trigonal Rb₂FrH₃ [P3̄m1, #164] by DD-r2SCANH => theoretical bandgap energy 4.78 eV